crystal & case & functional & remark & IR intensity per cell with the field normal to the surface [km/mol] \\
\hline
a-InGaZnO₄ (6.9 OH/nm²) & band of the O-H stretch of OH bonded to Ga and In (one mode per cell) at the reacting site before the step O-HfCl3* + H2O → O-HfCl2(OH)* + HCl (earlier: HfCl4 binds at O-H and loses Cl as HCl), computational cell 1.2 nm² in area & rev-vdW-DF2 & not checked against measurements; one small patch, and a learned potential made the glass; other bonds also changed, which the equation doesn't show & 8.3 \\
hydroxyl-terminated monoclinic HfO₂(-111) with 2.3 terminal and 2.3 bridged OH per nm² & band of the O-H stretch of OH bonded to Hf (one mode per cell) at the reacting site before the step O-H* + O-Hf(OH)3* → (O)2Hf(OH)2* + H2O (earlier: HfCl4 binds at O-H and loses Cl as HCl, then H2O replaces the grafted group's Cl with OH, releasing HCl (three times)), computational cell 1.3 nm² in area & r²SCAN+rVV10 & not checked against measurements & 130 \\